Calculated properties

| formula | symmetry | case | functional | surface energy γ [J/m²] |
|---|---|---|---|---|
| BaHfS3 | R-3c | (10-10) surface, 8.1 Å film | DFT-r2SCAN | 0.6 |